First-principles data

Calculations on tetragonal AgZr2 (P4/nmm, tetragonal) with DFT (r2SCAN) yield an imaginary part of the dielectric constant due to interband transitions at 3 eV of 16 and an imaginary part of the dielectric constant due to interband transitions at 5 eV of 7.5. With r²SCAN+rVV10, we obtain for triclinic C8H6Br4 (P-1, triclinic) an elastic constant C11 of 21.6 GPa, an elastic constant C12 of 4.1 GPa, an elastic constant C13 of 8.0 GPa, an elastic constant C22 of 24.7 GPa, an elastic constant C23 of 6.4 GPa and an elastic constant C33 of 20.1 GPa.